Computed values

Calculations on TaMo7 (P2/m) with GGA-PBE yield an average of the 8 shortest interatomic distances from the Ta site of 2.766 Å. With r²SCAN, we obtain for TiTa7 (P2/m) an average of the 8 shortest interatomic distances from the Ta site of 2.859 Å. Calculations on W3TaSe3Te5 (Pm) with r²SCAN+D3(BJ) yield an average of the 8 shortest interatomic distances from the Ta site of 2.789 Å.